silicon, Se at a substitutional site next to Zn at a substitutional site, net charge +1, electron spin 1/2, roughly Cs local symmetry by HSE06 (remark: probably depends on the cell's size) → net unpaired spin on all selenium atoms combined 0.01 electrons, net unpaired spin on all silicon atoms combined 0.88 electrons, net unpaired spin on all zinc atoms combined 0.12 electrons